SiI3N(C(CH3)(NCH3))(CH3) adsorbate on the Ni/Si-terminated NiSi (010) facet (Miller indices for b < a < c) by optB88-vdW//rev-vdW-DF2 (remark: the same calculation in rev-vdW-DF2 missed its lab check on binding energies; a lower, chelated state may have been missed) -> adsorption Gibbs free energy ΔG_ads(T, p) at T = 200 °C and p = 10 Pa, harmonic approximation -0.34 eV, adsorption Gibbs free energy ΔG_ads(T, p) at T = 300 °C and p = 10 Pa, harmonic approximation 0.02 eV, adsorption Gibbs free energy ΔG_ads(T, p) at T = 400 °C and p = 10 Pa, harmonic approximation 0.37 eV
AlCpCl2 adsorbed on Al-terminated Ni2Al3(10-11) by optB88-vdW//rev-vdW-DF2 (remark: the same calculation in rev-vdW-DF2 missed its lab check on binding energies) -> adsorption Gibbs free energy ΔG_ads(T, p) at T = 200 °C and p = 10 Pa, harmonic approximation -1.32 eV, adsorption Gibbs free energy ΔG_ads(T, p) at T = 300 °C and p = 10 Pa, harmonic approximation -1.07 eV, adsorption Gibbs free energy ΔG_ads(T, p) at T = 400 °C and p = 10 Pa, harmonic approximation -0.82 eV
Rh(cod)Cp adsorbed on Rh(100), cod: 1,5-cyclooctadiene by optB88-vdW//rev-vdW-DF2 (remark: the same calculation in rev-vdW-DF2 missed its lab check on binding energies) -> adsorption Gibbs free energy ΔG_ads(T, p) at T = 200 °C and p = 10 Pa, harmonic approximation -0.64 eV, adsorption Gibbs free energy ΔG_ads(T, p) at T = 300 °C and p = 10 Pa, harmonic approximation -0.37 eV, adsorption Gibbs free energy ΔG_ads(T, p) at T = 400 °C and p = 10 Pa, harmonic approximation -0.10 eV
AlH2(N(CH3)2) adsorbed at the Al/Ru-terminated (110) face of RuAl by r²SCAN+rVV10//rev-vdW-DF2 (remark: the same calculation in rev-vdW-DF2 missed its lab check on binding energies; the slab's lower magnetic state isn't used) -> adsorption Gibbs free energy ΔG_ads(T, p) at T = 200 °C and p = 10 Pa, harmonic approximation -3.09 eV, adsorption Gibbs free energy ΔG_ads(T, p) at T = 300 °C and p = 10 Pa, harmonic approximation -2.84 eV, adsorption Gibbs free energy ΔG_ads(T, p) at T = 400 °C and p = 10 Pa, harmonic approximation -2.60 eV
cyclic C(CH3)CH2CH2CH2CH adsorbed on the Si-terminated HfSi(210) surface (lattice parameters b < c < a) by optB88-vdW//rev-vdW-DF2 (remark: the same calculation in rev-vdW-DF2 missed its lab check on binding energies) -> adsorption Gibbs free energy ΔG_ads(T, p) at T = 200 °C and p = 10 Pa, harmonic approximation 0.28 eV, adsorption Gibbs free energy ΔG_ads(T, p) at T = 300 °C and p = 10 Pa, harmonic approximation 0.53 eV, adsorption Gibbs free energy ΔG_ads(T, p) at T = 400 °C and p = 10 Pa, harmonic approximation 0.79 eV
CF2C(OH)CHC(CF3)OH adsorbed on Al/Cu-terminated η2-CuAl(001) (axes b < c < a) by optB88-vdW//rev-vdW-DF2 (remark: the same calculation in rev-vdW-DF2 missed its lab check on binding energies) -> adsorption Gibbs free energy ΔG_ads(T, p) at T = 200 °C and p = 10 Pa, harmonic approximation -1.08 eV, adsorption Gibbs free energy ΔG_ads(T, p) at T = 300 °C and p = 10 Pa, harmonic approximation -0.76 eV, adsorption Gibbs free energy ΔG_ads(T, p) at T = 400 °C and p = 10 Pa, harmonic approximation -0.43 eV
C2H4 on aluminum-terminated D0₂₃-structured ZrAl3(110) by optB88-vdW//rev-vdW-DF2 (remark: the same calculation in rev-vdW-DF2 missed its lab check on binding energies) -> adsorption Gibbs free energy ΔG_ads(T, p) at T = 200 °C and p = 10 Pa, harmonic approximation 0.13 eV, adsorption Gibbs free energy ΔG_ads(T, p) at T = 300 °C and p = 10 Pa, harmonic approximation 0.38 eV, adsorption Gibbs free energy ΔG_ads(T, p) at T = 400 °C and p = 10 Pa, harmonic approximation 0.62 eV